Computed values

## Mn3CrHf2 (space group R-3m), uniaxial [1-100] strain of -1.5%
MACE-MPA-0 (machine-learned potential) results
lowest optical phonon frequency at Γ (imaginary shown as negative): 127.3 1/cm